DFT results

With DD-RSH-CAM, we obtain for MgHgC4N4S4 (I-4) a calculated direct band gap of 5.433 eV.
With HSE06 hybrid DFT, we obtain for tetragonal KLi2SbS4 (I-42m, #121) a calculated direct band gap of 3.401 eV, a Voigt–Reuss–Hill shear modulus of 14.09 GPa, an E_Hill of 35.76 GPa, an elastic stiffness constant C11 of 52.31 GPa, an elastic stiffness constant C12 of 23.47 GPa and an elastic stiffness constant C13 of 17.88 GPa.
With GAM, we obtain for tetragonal Zn4SeSPo2 (I-4, #82) (+2% axial strain in the [110] direction) a calculated direct band gap of 0.165 eV.
Calculations on monoclinic Mg2Nb2O7 (C2/m, #12) with HISS+SOC yield a calculated direct band gap of 6.164 eV and a hole conductivity effective mass (directional harmonic mean) of 1.443 m_e.
Calculations on triclinic SeTe2 (P1, #1) (+1% equibiaxial strain in (001), other strain components zero) with HSE06+D3 yield a calculated direct band gap of 1.226 eV, an E_strain of 1.051 meV/atom and an average in-plane normal stress (+ tensile, − compressive) of 0.562 GPa.
Calculations on orthorhombic K2AuAs (Cmcm, #63) with RS-DDH yield a calculated direct band gap of 1.869 eV.
With rVV10, we obtain for rhombohedral In2Ga2Se3Te (R3m, #160) a calculated direct band gap of 0.286 eV.
With OFR2, we obtain for orthorhombic AcLuTe3 (Cmcm, #63) a calculated direct band gap of 0.823 eV.
Calculations on SrNiSeO6 (P312) with DFT (PBEsol) yield a calculated direct band gap of 1.104 eV.
Calculations on B2NP (P-4m2) (+3% biaxial strain in the (110) plane, other dimensions held) with DFT-LDA yield a calculated direct band gap of 1.224 eV.
With HSE06 hybrid DFT, we obtain for C40 CrSi2 (P6222) (-2.4% uniaxial strain along [0001]) a calculated direct band gap of 1.411 eV. In the lab, unstrained CrSi2 (P6222) shows a smallest direct gap of 0.67 eV (optical absorption).
Calculations on MgCaTe2 (P4/mmm) with HSE06 hybrid DFT yield a calculated direct band gap of 1.393 eV.